{"compound": "Sc₂InAlN₄", "space_group": "No. 12", "method": "GGA-PBE", "hole effective mass m_h* harmonically averaged over directions [mₑ]": 0.659}